Simulation summary

Q: What does r2SCAN on HSE06 geometries give for a defect pair of a Ti atom occupying a Hf lattice site and a vacant O site in baddeleyite-type hafnium dioxide (charge +1, spin 1/2, on the O site with 3 Hf at a mean 2.08 Å, about C1 symmetry, nucleus: O with 1 Ti at 2.12 Å and 3 Hf at 2.13 to 2.21 Å, 2.12 Å from the atom with the most spin) (remark: in a test radical the isotropic part was over 25% off the all-electron value)?
A: The ¹⁷O A_iso is -6.72 MHz and the axial component of the ¹⁷O hyperfine tensor, (A∥ − A_iso)/2 is -2.67 MHz.

Q: What does HSE06 give for a Ga atom occupying a Si lattice site in α-quartz silicon(IV) oxide (P3_221) (charge +1, spin 1, about C1 symmetry, nucleus: O with 1 Si at 1.61 Å and 1 Ga at 1.74 Å, 2.86 Å from the atom with the most spin) (remark: HSE06, which gave the structure, may spread the hole too far)?
A: The ¹⁷O A_iso is -3.27 MHz, the axial component of the ¹⁷O hyperfine tensor, (A∥ − A_iso)/2 is 4.17 MHz, the ¹⁷O NQCC is -5.71 MHz, the ηQ is 0.42, the site spin magnetisation (Voronoi-cell integration) is 0.090 electrons and the s-orbital spin population in the atom's PAW sphere is 0.002 electrons.